Calculated properties

| Formula | Space group | System | Theory | Result |
|---|---|---|---|---|
| Sc2Rh5P2 | P4/mmm | - | r²SCAN+SOC | density of states within about 0.4 eV of the Fermi level 0.488 states/eV per atom |
| Li8IrO6 | R-3 | Pb substituting for Li (4-fold site), 6.25% Pb | GGA-PBEsol | density of states within about 0.4 eV of the Fermi level 0.312 states/eV per atom; spin polarisation near the Fermi level -22.76 %; net spin moment of the cell 0.991 μB; largest spin moment on one atom 0.460 μB |
| GaPdZr2 | P4/mmm, tetragonal | - | r2SCAN meta-GGA | density of states within about 0.4 eV of the Fermi level 0.734 states/eV per atom |
| PtSbSe | P213, cubic | indium replacing antimony, 1 in every 16 substituted | HSE06 hybrid DFT | density of states within about 0.4 eV of the Fermi level 0.346 states/eV per atom |
| CoMnNiPt | Pmmm, orthorhombic | aluminum replacing platinum, 1 in every 8 substituted | r2SCAN meta-GGA | density of states within about 0.4 eV of the Fermi level 0.587 states/eV per atom; spin polarisation near the Fermi level -41.22 %; largest spin moment on one atom 3.828 μB |
| Al4LaY5 | P4/mmm, tetragonal | neutral aluminum vacancy (site 1 of 2), supercell of 40 atoms | r²SCAN+SOC | density of states within about 0.4 eV of the Fermi level 0.669 states/eV per atom |
| CoFeGaNb | F-43m, cubic | - | GGA-PBEsol | density of states within about 0.4 eV of the Fermi level 0.662 states/eV per atom; spin polarisation near the Fermi level 49.55 %; largest spin moment on one atom 0.576 μB; magnetocrystalline anisotropy (positive for an easy axis) 0.000 meV/atom; magnetocrystalline anisotropy per volume (positive for an easy axis) 0.000 MJ/m³; orbital moment of the most magnetic element 0.013 μB |
| ZrIr2In | P4/mmm | neutral Zr vacancy, 32-atom cell | HISS | density of states within about 0.4 eV of the Fermi level 0.284 states/eV per atom |